When rhombohedral RuIr3S8 (space group R-3) is calculated with revTPSS (remark: doubtful: it includes the strain energy of another functional's geometry), the energy of mixing from IrS2 and RuS2 in the Pa-3 structure is 9.370 meV/atom.

We ran DFT-LDA on orthorhombic Rb3TaSe2Po2 (space group Fmm2) and found that its calculated band gap is 1.33 eV.